formula, space group, theory, remark, result
GaZn2PN4, I-4, TASK, -, hole effective mass m_h* harmonically averaged over directions 0.985 m0
PNbO4, Cmcm, DFT (PBEsol), -, hole effective mass m_h* harmonically averaged over directions 1.593 m0
ordered CdPbS1.5Se0.5, Pmm2, r2SCAN meta-GGA, -, hole effective mass m_h* harmonically averaged over directions 0.773 m0
K2LaBiTe4, P2/m, vdW-DF2, -, hole effective mass m_h* harmonically averaged over directions 0.608 m0
ordered Mg0.5Cd0.25Zn0.25Se0.25S0.75, Pm, DFT (PBEsol), -, hole effective mass m_h* harmonically averaged over directions 0.481 m0; G_VRH 19.56 GPa; polycrystalline Young's modulus (Hill) 52.86 GPa; highest zone-center phonon frequency of the computed cell 358.8 cm-1; formation energy referenced to the Amm2 phases of Mg2CdZnSe4 and Mg2CdZnS4 6.658 meV per atom; Poisson's ratio (Voigt–Reuss–Hill average) 0.351
AlSc2Na3Sb3H3, R3, DFT (PBEsol), -, hole effective mass m_h* harmonically averaged over directions 0.546 m0
Ag2SrS2, I4/mmm, r2SCAN meta-GGA, doubtful, hole effective mass m_h* harmonically averaged over directions 0.665 m0
ZnBaOSe, P63mc, r2SCAN+D3(BJ), -, hole effective mass m_h* harmonically averaged over directions 0.464 m0
Li3AsO4, I-42m, r2SCAN+D3(BJ), doubtful, hole effective mass m_h* harmonically averaged over directions 6.902 m0
Ba2AgO2F, R-3m, optB86b-vdW, doubtful, hole effective mass m_h* harmonically averaged over directions 3.006 m0
Au2Rb2Cs2HCl, P2/m, DFT (PBEsol), doubtful, hole effective mass m_h* harmonically averaged over directions 0.712 m0
ordered Mg0.8Zn0.2S0.6Se0.4, Cm, DFT (PBEsol), doubtful, hole effective mass m_h* harmonically averaged over directions 0.576 m0
K3Rb3OSe2, Fmm2, DFT-LDA, -, hole effective mass m_h* harmonically averaged over directions 0.624 m0
Mg3Zn4O7, R3m, DFT (PBEsol), -, hole effective mass m_h* harmonically averaged over directions 0.815 m0; G_VRH 42.13 GPa; polycrystalline Young's modulus (Hill) 114.3 GPa; second-order elastic constant C11 211.9 GPa; second-order elastic constant C12 104.5 GPa
BiCaO2Cl, Cmcm, MVS, -, hole effective mass m_h* harmonically averaged over directions 2.159 m0
Li2Be2PBi, P4mm, AK13, -, hole effective mass m_h* harmonically averaged over directions 0.289 m0
Zn4TeS3, Pm, rVV10, -, hole effective mass m_h* harmonically averaged over directions 0.298 m0; G_VRH 21.03 GPa; polycrystalline Young's modulus (Hill) 52.40 GPa; Poisson's ratio (Voigt–Reuss–Hill average) 0.246
MnNa2GeS4, I-4, r2SCAN+rVV10, doubtful, hole effective mass m_h* harmonically averaged over directions 7.588 m0
CaBa2B2S6, C2/m, HISS, -, hole effective mass m_h* harmonically averaged over directions 0.708 m0
GaLiS2, I-42d, r2SCAN meta-GGA, -, hole effective mass m_h* harmonically averaged over directions 0.624 m0
In2AlGaS4, C2, DFT (PBEsol), -, hole effective mass m_h* harmonically averaged over directions 1.129 m0; G_VRH 8.40 GPa; polycrystalline Young's modulus (Hill) 19.00 GPa; highest zone-center phonon frequency of the computed cell 454.9 cm-1; formation energy referenced to the C2 phases of InAlS2 and InGaS2 0.228 meV per atom; Poisson's ratio (Voigt–Reuss–Hill average) 0.131
AuGaIn2O6, P-1, DFT (PBEsol), doubtful, hole effective mass m_h* harmonically averaged over directions 2.215 m0
ordered Cd2BeS0.5Te2.5, P3m1, r2SCAN+D3(BJ), -, hole effective mass m_h* harmonically averaged over directions 0.301 m0
Ca2Sr2AsS2Cl, Imm2, r2SCAN+D3(BJ)-ATM, -, hole effective mass m_h* harmonically averaged over directions 0.491 m0